## added chlorine atom in amorphous Ta$_{50}$Si$_{20}$N$_{30}$, mean value for the set of cells
r²SCAN results
remark: not checked against measurements; a lower path may have been missed; the chain of hops may not join up in DFT; a learned potential made the glass
ZPVE correction to the permeation activation energy, Cl$_2$ gas reference: 0.02 eV